4H-SiC [P6_3mc, No. 186], aluminum–scandium complex (Al_{Si}–Sc_{Si}), most stable geometry for each charge state / HSE (remark: not checked against measurements) / relaxation volume in charge state -1 with the Fermi level at the valence band maximum: 12.8 Å3 / relaxation volume (charge state -1, electron reservoir at the CBM): 12.4 Å3 / sensitivity of the defect formation energy to biaxial tensile strain in the (001) plane, charge state -1, electron chemical potential at the VBM: -372 meV/% / dE_f/dε for uniaxial stress ∥ [100] (ε > 0 in tension, q = -1, EF = E_VBM, min. over orientations): -152 meV/% / max ∂E_form/∂ε for [100] uniaxial stress, tension positive, maximum taken over orientations, charge state q = -1, εF = VBM: -145 meV/%